Calculated properties

Crystal; Symmetry; System; Method; Remark; Result
hexagonal InMo3S3; P6_3/m, No. 176; -; r²SCAN+rVV10; -; magnetic moment 0.0 μB per atom
NaAlTeS; C2/c; -; r²SCAN+rVV10; -; "shear modulus 9 GPa; Young's modulus 24 GPa"
orthorhombic HgIn2GaSnP5; C222_1, No. 20; -; r2SCAN; -; electronic permittivity by r2SCAN 11.13
tetragonal ZrAu; P4/mmm, No. 123; -; r2SCAN; -; "density 11.93 g/cm³; cohesive energy 4.90 eV/atom; states at Fermi level 0.88 per eV per atom"
tetragonal Nb2CoOsSn2 (213) surface; I-42d, No. 122; no spin; PBEsol; -; surface energy 2.1 J/m²
CrZr31O15N33; P1; -; r2SCAN; the magnetic order is undecided; "largest atomic moment 0.91 μB; magnetisation 0.01 T; lead of parallel spins over the best other order 0.0 meV per magnetic atom"
CdAs2O6; P-31m; -; r²SCAN+rVV10; -; magnetic moment 0.0 μB per atom
ReB3; P-6m2; -; PBEsol; -; "shear modulus 243 GPa; Young's modulus 588 GPa"
rhombohedral Pb3Nb4O13; R3m, No. 160; -; r2SCAN; -; formation energy -2.5 eV per atom
RbNaCaLu4O8; Cmc21; -; r2SCAN; -; "density 7.65 g/cm³; energy above competing phases 66 meV/atom; cohesive energy 6.18 eV/atom"
cubic Cd2SiS4; Fd-3m, No. 227; -; r²SCAN+rVV10; -; volume 20 Å³ per atom
orthorhombic MgNb2O4; Pnnm, No. 58; -; DD-RSH-CAM with spin-orbit coupling; -; calculated band gap 2.3 eV
orthorhombic Ba3LaSb2; Immm, No. 71; -; r²SCAN+rVV10; -; "largest atomic moment 0.44 μB; magnetisation 0.00 T; size of the spin polarisation at Fermi level 0.00 %; lead of parallel spins over the best other order -38 meV per magnetic atom"
cubic Hf4C3N (100) surface; Pm-3m, No. 221; -; r2SCAN; on the HfC side of (100), N next to Hf, H to C and Hf; "barrier to splitting adsorbed NH3 in r2SCAN 0.85 eV; transition-state energy for splitting NH3 in r2SCAN -0.08 eV"
tetragonal CoNi2OsRh2Pt3; I4mm, No. 107; -; r2SCAN; -; calculated band gap 0.0 eV
tetragonal Zr8N5; P-4m2, No. 115; -; r2SCAN; -; bulk modulus 193 GPa
orthorhombic Zn5In4As4Te5 (010) surface; Imm2, No. 44; -; r²SCAN+rVV10; -; ionization energy 5.2 eV
hexagonal BaHgO2; P6_322, No. 182; -; r²SCAN+rVV10; -; calculated band gap 2.8 eV
triclinic ordered GeSe0.75S0.25; P-1, No. 2; -; DD-RSH-CAM with spin-orbit coupling; -; calculated excess of the least direct gap over the band gap by DD-RSH-CAM 0.00 eV
trigonal Pt3AgSn6 (0001) surface; P-3m1, No. 164; -; r2SCAN; perhaps lowered by a distortion; surface energy 0.4 J/m²
PbGe5O12; P-31m; -; r2SCAN; -; "density 7.08 g/cm³; energy above competing phases 64 meV/atom; cohesive energy 4.75 eV/atom"
triclinic FeCo47Si23B; P1, No. 1; -; r2SCAN; -; bulk modulus 230 GPa
hexagonal NaHfS2 (10-10) surface; P6_3/mmc, No. 194; -; r2SCAN; -; surface energy 0.6 J/m²
triclinic CuGaSnSeS3; P1, No. 1; -; HSE06; -; volume 23 Å³ per atom
monoclinic SrVSi2O6; C2/c, No. 15; -; HSE06; -; calculated band gap 3.5 eV
orthorhombic NiGe2 (201) surface; Cmce, No. 64; no spin; r2SCAN; -; surface energy 0.8 J/m²
LiAl2SbTe2; I-4m2; (001) surface; r²SCAN+rVV10; -; "semilocal ionisation energy 3.98 eV; semilocal electron affinity 2.35 eV"
orthorhombic UO2(OH)2; Pbca, No. 61; -; r²SCAN+rVV10; -; "shear modulus 18 GPa; Young's modulus 46 GPa"
hexagonal NbP; P-6m2, No. 187; -; r2SCAN; -; volume 16 Å³ per atom
monoclinic Sr3Ag2As3; C2/c, No. 15; -; r2SCAN; -; formation energy -1.0 eV per atom
oxammite ((NH4)2C2O4·H2O); -; -; r²SCAN+rVV10; -; "hole self-trapping energy 1.38 eV; depth of the self-trapped hole's level 3.42 eV"
trigonal Hg13Te2; P-3m1, No. 164; -; r²SCAN+rVV10; -; formation energy 0.0 eV per atom